| Crystal | System | Method | Remark | Result |
|---|---|---|---|---|
| near-interface O vacancy with added NH, for a-HfO2 on a-In2O3 | 1.0 angstroms inside the HfO2 (amorphous) from interface 1 | HISS | one site in one model; a lower structure may be missing; the passivant doesn't stay bonded at the defect; not checked against measurements | BE relative to a free NH radical (positive = bound), charge state +2 initial and final 2.30 eV |
| an O vacancy with added NH near the interface of amorphous SiO2 on amorphous InGaZnO4 | 1.3 Å into the amorphous InGaZnO4 from interface 1 | HISS | one site in one model; not checked against measurements | BE relative to a free NH radical (positive = bound), charge state 0 initial and final 5.12 eV; energy gained on binding a free NH radical with the Fermi level at the bottom of the amorphous InGaZnO4 conduction band 5.12 eV |
| near-interface O vacancy with added NH, for a-Al2O3 on a-InGaZnO4 | 6.4 angstroms inside the InGaZnO4 (amorphous) from interface 1 | HISS | one site in one model; the defect moves or rebonds away from this site; a lower structure may be missing; the passivant doesn't stay bonded at the defect; not checked against measurements | BE relative to a free NH radical (positive = bound), charge state +2 initial and final 0.71 eV |